Simulation summary

[r²SCAN on HSE06 geometries] monoclinic Ga2O3, vacancy–F complex (V_Ga–F_O), charge 0, spin 1, on the Ga site with 4 O at a mean 1.84 Å and the O site with 3 Ga at a mean 1.91 Å, about C1 symmetry, nucleus: Ga with 6 O at 1.92 to 2.10 Å, 1.98 Å from the atom with the most spin, mean of 2 alike (remark: the isotropic part lacks core polarization; in a test radical the isotropic part was over 25% off the all-electron value): ⁶⁹Ga isotropic hyperfine coupling = -44.3 MHz, axial hyperfine coupling constant b of ⁶⁹Ga (with A∥ = a + 2b) = -0.47 MHz
[r²SCAN on HSE06 geometries] monoclinic InGaZnO4 (P2/m, no. 10), vanadium-for-Ga substitution, Ga and Zn ordered in rows, charge +1, spin 1/2, about Cs symmetry, nucleus: In with 6 O at 2.14 to 2.22 Å, 3.63 Å from the atom with the most spin, mean of 2 alike (remark: the sign means little, as η is near 1): quadrupolar coupling constant C_Q of ¹¹⁵In = 142 MHz
[TASK] S-decorated O vacancy near the interface of amorphous HfO2 on amorphous In2O3, within non-crystalline HfO2, 1.0 Å from interface no. 1 (remark: one site in one model; the same calculation in HSE06 missed its lab check): (+4/+2) charge transition level above the VBM of amorphous In2O3 = 0.26 eV, (+2/0) charge transition level above the VBM of amorphous In2O3 = 1.46 eV
[optB88-vdW//r²SCAN+rVV10] native copper oxide modeled as Cu2O(100) with 5.6 bridging OH nm⁻², reaction MoOF4 → MoOF3* + F*, 1.43 nm² of surface per supercell (remark: r2SCAN+rVV10 missed its lab check on barriers; a lower path may exist): transition-state energy relative to the separated reactants = -0.40 eV
[PBEsol] polar orthorhombic (Pca21) Hf0.5Zr0.5O2 with Gd on 6.25% of the cation sites and compensating vacancies on 1.56% of the O sites, (111) film at 0% biaxial strain, one quasi-random Hf15Zr15Gd2O63 cell (remark: not checked against measurements): a-axis lattice parameter = 5.253 Å, b-axis lattice parameter = 5.056 Å, c = 5.094 Å
[HSE06 on r²SCAN geometries] amorphous ternary oxide containing gallium and zinc in a mole ratio of 5 to 1, O atom (bonded to 2 Ga and 1 Zn at 1.82 to 1.91 Å), quenched structure 1, no defects (remark: such values missed their lab check; a learned potential made the glass): ¹⁷O quadrupolar coupling constant C_Q = 6.01 MHz
[r²SCAN+rVV10//rev-vdW-DF2] the reaction cyclo[CH2CH2CH2CHCH]* → cyclo[CH2CH2CHCHCH]* + H* on Al-terminated Al3Ta(110) (remark: the same calculation in rev-vdW-DF2 missed its lab check): E_TS − E_IS, with the adsorbed reactant as initial state = 1.13 eV, transition-state energy referenced to the vapour-phase reactant = 0.59 eV
[r2SCAN] cubic Cu (Fm-3m, no. 225), pair of substitutional phosphorus atoms on the Cu sublattice, 108-site cell, d_pair = 3.71 Å, site-to-site distance 3.57 Å, 4 host neighbors in common: change in relaxation volume upon pair formation = 0.2 Å^3, largest shift in position of any host atom = 0.03 Å, Bader charge on P = -0.58 e, shortest phosphorus-copper distance = 2.49 Å, displacement of P from the ideal lattice site = 0.07 Å
[PBE0-D3(BJ)//ωB97X-D3(BJ)] gas-phase dissociative electron attachment e⁻ + Mo(CO)2(CNMe) → Mo(CO)2 + CNMe⁻ (as loosely held pieces), CNMe: methyl isocyanide (remark: not checked against measurements; a ground state's spin is unsure): thermodynamic energy threshold E_thr at 0 K = 2.94 eV
[r²SCAN + T-matrix and Boltzmann transport] wurtzite ZnO (P63mc), La on Zn's site, charge +1, no free-carrier scattering, averaged over directions (remark: this method missed its lab check on dopants that give free carriers; the defect's scattering is probably a little low): lattice thermal conductivity (LTC) with 1 × 10^17 defects/cm^3 at T = 300 K = 48.0 W/m-K, phonon thermal conductivity at 300 K and a defect density of 1 × 10¹⁸ cm⁻³ = 46.8 W/m-K, κ_L at 300 K with 1 × 10¹⁹ defects/cm³ = 40.7 W/m-K, lattice thermal conductivity (LTC) with 1 × 10^20 defects/cm^3 at T = 300 K = 25.9 W/m-K, lattice thermal conductivity (LTC) with 1 × 10^21 defects/cm^3 at T = 300 K = 9.59 W/m-K
[RPBE-D3//r²SCAN+rVV10] InMe3 adsorbed on Si(100)-(2×1), with one Cl on each dimer atom, intact molecule, surface coverage 0.85 nm^-2 (remark: not checked against measurements; at best metastable, as a reacted form is lower in r2SCAN+rVV10): binding energy to the surface (negative if bound) = -0.34 eV
[r²SCAN+rVV10] one Ni atom on free-standing graphene with a N-substituted C monovacancy (3 N atoms replacing the rim atoms) (remark: this method missed its lab check): E_sheet + E_free atom − E_sheet+atom at the most stable site = 4.83 eV, saddle-point energy for passing through, measured from the free-atom limit = -3.60 eV, most favorable site energy measured from bulk nickel = 0.02 eV, energy of the penetration transition state referenced to bulk Ni = 1.24 eV, energy at the most stable site relative to an adatom on the pristine sheet = -3.63 eV, transition-state energy for passing through the sheet, relative to an adatom on the pristine sheet = -2.41 eV
[HSE06] MnP-type RhSi (remark: not checked against measurements): Sharvin conductance per unit area through the (111) plane = 0.270 ×10¹⁵ S/m², average Sharvin conductance per unit area over all plane orientations = 0.226 ×10¹⁵ S/m²
[transition-state theory on r²SCAN+rVV10] methylated a-SiO2 representing SiOCH, with surface densities of 2.8 nm⁻² for Si-CH3 and 1.4 nm⁻² for OH, TiCl4 adsorbed, 1.45 nm² of surface per supercell (remark: not checked against measurements; one patch of a glass that a learned potential made; the slab may have a lower form): activation energy for molecular desorption from the Arrhenius equation at 250 °C = 0.47 eV, log10 of the prefactor of molecular desorption in s⁻¹ at 250 °C = 16.8, log10[k_des,mol (s⁻¹)] at 150 °C = 11.1, log10[k_des,mol (s⁻¹)] at 250 °C = 12.2, log10[k_des,mol (s⁻¹)] at 350 °C = 13.0
[harmonic transition-state theory on r²SCAN+rVV10//rev-vdW-DF2] Si2H6* + Cl* → SiH3SiH2* + HCl* on Mo(110) predosed to 8.9 Cl per nm², slab area 1.12 × 10⁻¹⁴ cm² per cell (remark: the same calculation in rev-vdW-DF2 missed its lab check on clean surfaces' barriers; an adsorbed state may be short-lived; the layer rearranges into a higher form than its reference, and a lower one may exist; only an estimate, as no saddle converged): log10(k_f/s⁻¹) at 200 °C, per site at unit coverages = -5.5, log10(k_f/s⁻¹) at 300 °C, per site at unit coverages = -2.6, log10(k_f/s⁻¹) at 400 °C, per site at unit coverages = -0.5, lg(k_rev/s⁻¹) at 300 °C, site-normalised, unit coverages = 5.4
[rev-vdW-DF2] cyclo[C(CH(CH2)2)CCHC(CH3)(O)CCH] adsorbed on Ru(10-15): Bader charge on the adsorbate (net) = -1.73 e, adsorption-induced work function change at a coverage of one adsorbate per 1.69 nm² = -0.49 eV, largest harmonic frequency of the adsorbed species = 3014 cm^-1
[harmonic transition-state theory on optB88-vdW//rev-vdW-DF2] CH3C(C)CH(a) → CH3CCH(a) + C(a), Al3Sc(111), Al/Sc termination (remark: the same calculation in rev-vdW-DF2 missed its lab check on barriers): log₁₀ of the forward rate constant k_f (s⁻¹) at 200 °C = -1.4, log₁₀ of the forward rate constant k_f (s⁻¹) at 300 °C = 1.1, log₁₀ of the forward rate constant k_f (s⁻¹) at 400 °C = 2.8
[ωB97M-V//PBE0-D3(BJ)] gas-phase reaction Zn(hfac)2 → Zn(hfac) + hfac, hfac: hexafluoroacetylacetonato (remark: not checked against measurements): ΔH_diss(298 K) of the bond = 434.4 kJ/mol, Δ_rG (298 K, 1 bar) = 366 kJ/mol, Δ_rG (500 K, 1 bar) = 317 kJ/mol, Δ_rG (700 K, 1 bar) = 269 kJ/mol
[transition-state theory on ωB97M-V with Lindemann falloff] the gas-phase reaction cyclo[C(CH3)(SiH3)CHCHCHCH] → cyclo[CH(CH3)CHCHCHCH] + SiH2 (remark: this method missed its lab check on main-group rates): log10 of the pressure-dependent rate constant in s⁻¹ at 300 °C and 100 Pa of N2 = -12.4
[ωB97M-V//ωB97X-D3(BJ)] the gas-phase dissociation Ga(allyl)3⁺ → Ga(allyl)2 + allyl⁺ (remark: not checked against measurements): ΔE_diss(0 K) = 2.94 eV
[r2SCAN] monoclinic ZrO2 (P2_1/c, no. 14), N-for-O substitution, charge state -1, at the O site coordinated by 4 Zr at 2.15–2.27 Å (remark: such values missed their lab check): initial-state O 1s core-level shift ΔE_B with respect to the perfect crystal for the atom at 3.7 Å from the defect centre = -0.19 eV, initial-state O 1s core-level shift ΔE_B with respect to the perfect crystal for the atom at 4.0 Å from the defect centre = -0.26 eV, initial-state O 1s core-level shift ΔE_B with respect to the perfect crystal for the atom at 4.3 Å from the defect centre = -0.30 eV
[r²SCAN+rVV10] hydroxylated m-HfO2(-111) slab with 2.3 singly coordinated and 2.3 bridge-bonded OH groups per nm² of surface, O atom (bonded to C) of intact adsorbed CO, adsorbed at an areal density of 0.76/nm²: internuclear distance of the oxygen-carbon bond = 1.12 Å, vertical distance above the highest heavy atom of the adsorbate-free surface = 1.6 Å
[rev-vdW-DF2] adsorbed AlH(CH3)2 on the Al-terminated γ-TiAl(110) surface: shortest adsorbate-surface Al-Al bond length = 2.54 Å, shortest interfacial Al–Ti bond, adsorbate Al to surface Ti = 2.75 Å, shortest interfacial C–Al bond, adsorbate C to surface Al = 2.13 Å, shortest interfacial H–Ti bond, adsorbate H to surface Ti = 1.87 Å, shortest interfacial H–Al bond, adsorbate H to surface Al = 2.03 Å, d_max(Al-C) within the adsorbate = 2.31 Å
[PBE0-D3(BJ)//ωB97X-D3(BJ)] the gas-phase dissociative electron attachment e⁻ + GaHI → GaI + H⁻ (remark: not checked against measurements): thermodynamic energy threshold E_thr at 0 K = 0.47 eV